Calculations on the etch step (*Si)2(*SiH)SiF + HCl(g) → (*Si)2SiClF + *SiH2 (HCl breaking the Si-Si dimer bond) on H-terminated Si(100)-(2×1), one H per dimer atom (periodic surface cell, 1.18 nm² in area) with rev-vdW-DF2//r2SCAN+rVV10 (remark: not checked against measurements) yield a binding energy of the reactant on the surface before reaction (negative if bound) of -0.22 eV and a reaction energy from the separated reactants to the product of -1.02 eV.